Simulation summary

intermetallic ScAuGa [P-6m2] by DFT-r2SCAN → density of states within about 0.4 eV of the Fermi level 0.444 states/eV per atom
CuInSnSe4 (copper indium tin selenide) [Imma] by optB88-vdW → density of states within about 0.4 eV of the Fermi level 0.328 states/eV per atom
intermetallic Hf3Co2Ga4 [P3], neutral Ga-on-Hf antisite defect (Ga_Hf), 27-atom supercell by rev-vdW-DF2 → density of states within about 0.4 eV of the Fermi level 0.520 states/eV per atom
Mg9GaSn2 [P4/mmm] by DFT-r2SCAN → density of states within about 0.4 eV of the Fermi level 0.360 states/eV per atom